DFT results

compound & symmetry & system & method & remark & result \\
\hline
HfZrGe₂O₈ & Pm & - & GGA-PBE & - & hole mass (harmonic mean over directions) 3.528 m_e \\
TiGa₃O₆ & R3 & - & GGA-PBE & - & net magnetic moment 0.1 μB/atom \\
Cu₂WP₂Cl₂ & - & Ta_W center in a sheet, site fraction 1/4 & GGA-PBEsol & doubtful & electron affinity 4.2 eV \\
tetragonal MoO₂ & - & V_O⁰ center, calculated in a cell of 24 atoms & GGA-PBE & doubtful & mean outward shift of the defect site's first shell of neighbours -0.486 Å; largest shift of a host atom 0.628 Å \\